First-principles data

Ga$_{7}$P$_{6}$Sb (R3m, rhombohedral), lattice fixed to that of In$_{7}$P$_{6}$Sb; HISS; computed bandgap: 0.00 eV
Cs$_{2}$H$_{2}$SSe (Pm, monoclinic); LDA; computed bandgap: 2.68 eV
zinc-blende CdTe (F-43m), +4.5% uniaxial strain along [110]; RS-DDH; computed bandgap: 1.32 eV; vs observed: unstrained CdTe (F-43m): band gap = 1.5 eV (bulk)
ordered Cd$_{0.2}$Zn$_{0.8}$Se$_{0.8}$Te$_{0.2}$ (R3m, rhombohedral), under 0.5 GPa pressure; r2SCANh+SOC; computed bandgap: 0.48 eV